Calculated properties

## Cd2Zn2SiGeS8 [C2/m]
PBEsol results
remark: doubtful: it includes the strain energy of another functional's geometry
energy of mixing from CdZnGeS4 and CdZnSiS4 in the Imma structure: -0.047 meV/atom